Calculated properties

compound	symmetry	system	method	remark	formation enthalpy [eV per atom]
HfP2S6	#43	-	r2SCAN	doubtful: it includes the strain energy of another functional's geometry	-0.83
BiSbSTe2	R3m	-	PET-MAD-S 1.6+D3(BJ) (machine-learned potential)	-	-0.30
Na2CoGeO4	#31	FM state	WC	doubtful: it includes the strain energy of another functional's geometry	-1.45
Sb2Te2S	#160	-	rev-vdW-DF2	-	-0.19